DFT results

P on S's site in CdBeS2 in Pca21 was studied in the study of a defect (r2SCAN+rVV10, along one configuration coordinate), where its defect Huang-Rhys factor S equals 9.2 and its width of the acceptor-related luminescence band at room temperature equals 0.37 eV.
Within the study of a defect (r2SCAN+rVV10, along one configuration coordinate), Li(Mg) in Ga2Mg2Te2S3 in P-3m1, no. 164 is found to have a defect Huang-Rhys factor S of 17.9 and a width of the acceptor-related luminescence band at room temperature of 0.42 eV.
Within the study of a defect (r2SCAN+rVV10, along one configuration coordinate), As(Se) in Be2TeSe in Cmmm, no. 65 is found to have a defect Huang-Rhys factor S of 5.2 and a width of the acceptor-related luminescence band at room temperature of 0.32 eV.
Se(Br) in PaAlBr6Cl2 in C2, no. 5 was studied in the study of a defect (r2SCAN+rVV10, along one configuration coordinate) (remark: relaxed again to a volume 11% smaller than its try's), where its defect Huang-Rhys factor S equals 26.1.